Computed values

Formula  Space group  System  Functional  Remark  Result
3C-SiC  -  Cd_C defect, q = +4, n_def = 1 × 10²⁰ cm⁻³, no scattering by free carriers  HSE06 (partly with r2SCAN force constants) + T-matrix and Boltzmann transport  the same calculation in r2SCAN missed its lab check on dopants that give free carriers; from a small supercell, whose images affect the defect strongly; rough, as an atom is too loosely held to be harmonic  lattice thermal conductivity at 300 K (with only the defect's mass change) 203 W/(m K)
cubic diamond (C)  -  F_i defect, q = +1, n_def = 1 × 10²⁰ cm⁻³, no scattering by free carriers  PBEsol (partly with r2SCAN force constants) + T-matrix and Boltzmann transport  the same calculation in r2SCAN missed its lab check on dopants that give free carriers; from a small supercell, whose images affect the defect strongly; rough, as an atom is too loosely held to be harmonic  lattice thermal conductivity at 300 K (with only the defect's force-constant change, as if it had no mass) 880 W/(m K)
GaInZnO4  R3m  Y_Ga defect, ordered structure, neutral defects, concentration 1 × 10²⁰ cm⁻³, directionally averaged  PBEsol (partly with r2SCAN force constants) + T-matrix and Boltzmann transport  the same calculation in r2SCAN missed its lab check; the real, disordered material conducts heat much less well  lattice thermal conductivity at 300 K (free paths limited by boundaries to 20 nm) 5.01 W/(m K); lattice thermal conductivity at 300 K (free paths limited by boundaries to 100 nm) 8.69 W/(m K); lattice thermal conductivity at 300 K (free paths limited by boundaries to 1000 nm) 14.8 W/(m K)